DFT results

According to transition-state theory on optB88-vdW//r2SCAN+rVV10, the reaction O-H* + HfCl4 → O-HfCl3* + HCl at a full inhibitor layer of 1,2-ethanedithiol (bound by ethanedithiol + OH* → C2H5S2* + H2O; 3.3 per nm²) on OH-terminated amorphous HfO2 (6.7 OH nm⁻²) (A = 1.19 nm², P = 10 Pa) (remark: not checked against measurements; an unconfirmed saddle; one patch of a glass that a learned potential made; with estimated vibrations) has a log10 of the rate constant of the reaction from the adsorbed state in s⁻¹ (250 °C) of 1.6.